Computed values

formula & space group & case & theory & remark & result \\
\hline
kingstonite (Rh3S4) & C2/m & r2SCAN structure, axes c < a < b & r2SCAN+SOC + Boltzmann transport with a constant relaxation time & the same calculation in r2SCAN missed its lab check on Hall coefficients for a constant mean free path; the mean Hall coefficient's sign depends on the scattering that is assumed & low-field ordinary Hall constant at 295 K, averaged over field directions (positive if hole-like) -1.50 ×10⁻¹⁰ m³/C \\
gas-phase reaction HfCl4 + Si(NH2)4 → Hf(NH2)Cl3 + SiCl(NH2)3 & - & second reactant: a molecular model of an amino group; surface modeled: silicon nitride & ωB97M-V//ωB97X-D3(BJ) & another of the model's groups binds in the highest saddle, which may lie too low & Eckart-barrier tunneling enhancement factor at the highest saddle point at 100 °C 1; Eckart-barrier tunneling enhancement factor at the highest saddle point at 200 °C 1; Eckart-barrier tunneling enhancement factor at the highest saddle point at 300 °C 1; Eckart-barrier tunneling enhancement factor at the highest saddle point at 400 °C 1 \\
diamond (carbon) & - & F substitutional & HSE06 & a charge may not be stable; a further charge may be stable & max. stable charge state q 1 e; q_min (lowest stable charge state) -1 e \\
O-vacancy defect near the interface of an amorphous Al2O3 film on amorphous SiO2 & - & 1.2 Å into the amorphous Al2O3 from interface 2, at a site bonded to 2 Al & HISS & one site in one model; includes a wider rearrangement of the stack; not converged with the cell's size; a lower structure may be missing; the same calculation in HSE06 missed its lab check & thermodynamic charge-state transition energy (+2/0) measured from the valence band top of amorphous Al2O3 3.40 eV \\
anatase polymorph of TiO2 with 1 O-site vacancy and substitution of 2 Ti by Gd per 12 formula units & - & lowest arrangement found, stress-free, space group P1, the ideal anatase cell's axes a ≤ b, single domain at 0 K and fixed strain & r2SCAN+rVV10 with PBEsol's Born charges and ε∞ & this method missed its lab check; the anatase cell is partly reconstructed & large-signal εr (E ∥ b, ±1 MV/cm) 31.6; induced polarization along b at 1 MV/cm (stiffer sense) 2.66 μC/cm²; dielectric energy density at 1 MV/cm applied in the less easily polarised sense of the b axis 1.32 J/cm³; b-axis polarization induced by a 1 MV/cm field of the softer polarity 2.76 μC/cm²; dielectric energy density at 1 MV/cm applied in the more easily polarised sense of the b axis 1.38 J/cm³ \\
Al_6 cluster on 1L-MoS2 & - & unreacted with the surface & HSE06+D3(BJ)//r2SCAN+rVV10 & the same calculation in r2SCAN+rVV10 missed its lab check; a larger cell may hold a lower, longer shape & energy of the heaped or upright form less the flat-lying form -0.36 eV \\
Mg-doped wurtzite ZnO with Mg on 4.17% of cation sites & - & stress-free, one quasi-random Zn46Mg2O48 cell & r²SCAN & not checked against measurements & basal-plane static dielectric constant at fixed strain 8.59; ε33^S (static) 9.45 \\
SiH(NMe2)3 adsorbed on bare Ti(0001) & - & coverage 0.84 per nm², intact & r2SCAN+rVV10 & the slab's magnetism is unchecked; the slab's magnetism is probably much exaggerated; at best metastable, as a reacted form is lower in r2SCAN+rVV10; some Bader basins are ill defined & total Bader charge summed over the adsorbate atoms, net of nuclear charge -0.33 e \\